Computed values

We ran r²SCAN+rVV10 with HSE06 band edges on F on Te's site in Cu2CdGeTeSe3 (Cm) and found that its (+1/-1) transition level above the valence band is 0.57 eV and its (+1/-1) transition level below the conduction band is 0.22 eV. We ran PBE0 on Cl on O's site next to S on O's site in β-Ga2O3 (C2/m) (remark: Cl_O–S_O(+5) may not be converged) and found that its (+5/+3) transition level above the valence band is 1.35 eV. When the (10-10) surface plane of Zr4Al3C6 (P63/mmc) (a half layer of Zr4C2 termination above Zr2Al3C5) is calculated with r²SCAN, the outward relaxation of surface C atoms relative to the slab center is -0.32 Å. When Sm_Rb in RbSmO2 (R-3m) (under the most favorable growth conditions for the defect) is calculated with r²SCAN with HSE06 band edges (remark: further charges may be stable), the formation energy (E_F = E_g/2) is -0.03 eV. When S on Si's site in Ac3Si2S8I (C2/c) (in the growth that favours it most) is calculated with r²SCAN+rVV10 with HSE06 band edges (remark: further charges may be stable), the E_f(q = -4, E_F = E_VBM) is 11.45 eV. We ran r²SCAN+U on the (001) surface of Ca2MnFeO5 (Pnma) (ending in 2 O over O) and found that its on-site magnetic moment μ of the outermost Fe atoms is 3.57 Bohr magnetons and its on-site magnetic moment μ of the outermost Mn atoms is 3.08 Bohr magnetons. When La on Hg's site in wurtzite-stannite Cu2HgGeS4 (Pmn21) (in the growth that favours it most) is calculated with r²SCAN with HSE06 band edges, the E_f(q = +1, E_F = E_VBM) is 0.78 eV, the E_f(q = 0, E_F = E_VBM) is 1.96 eV and the E_f(q = -1, E_F = E_VBM) is 3.77 eV. When the dilute limit of Fe doping in zinc blende mercury selenide is calculated with r²SCAN+rVV10 (remark: it replaces Hg), the ΔH_soln (at solute saturation) is 0.39 eV, the ΔV is -14.0 Å³ per solute atom and the impurity moment μ_imp is 3.4 Bohr magnetons. When the N_O-H_i associate in hafnon (hafnium silicate) is calculated with HSE (remark: N_O–H_i(-2) is lower with its parts further apart), the E_bind (energy cost of separating the pair) for N_O^{-1} + H_i^{-1} ⇌ (N_O–H_i)^{-2} is -0.48 eV. When Ba4RhAu (C2/c) is calculated with r²SCAN+rVV10, the DOS at the Fermi level (SOC included) is 0.54 per eV per atom. We ran r²SCAN with HSE06 band edges on S_O in LaSb5O12 (R-3m) (lattice site 18h, frac. coords 0.13 0.87 0.72, in the growth limit where the defect forms most readily) (remark: further charges may be stable) and found that its E_f(q = +4, E_F = E_VBM) is -3.52 eV, its E_f(q = +3, E_F = E_VBM) is -1.33 eV, its E_f(q = +2, E_F = E_VBM) is -0.74 eV, its E_f(q = +1, E_F = E_VBM) is 0.46 eV and its E_f(q = 0, E_F = E_VBM) is 1.57 eV. When V_O in ordered Hf0.5Ti0.5O2 (P-1) (Wyckoff position 2i (0.29, 0.04, 0.38)) is calculated with r²SCAN with HSE06 band edges (remark: further charges may be stable), the emission bandwidth at 300 K for hole capture by a center of charge +1 is 0.65 eV.